Na3BaCa2Sb2Bi [Amm2]
functional: SCAN
remark: doubtful: it includes the strain energy of another functional's geometry
enthalpy of mixing ΔH_mix from the P-62m end members Na3Ba3Sb2Bi and Na3Ca3Sb2Bi: 6.794 meV/atom